{"compound": "Mn5O8", "space_group": "C2/m", "system": "neutral manganese self-interstitial (Mn_i), Mn-rich case, periodic cell with 26 atoms", "method": "PBE", "formation enthalpy [eV]": 1.32}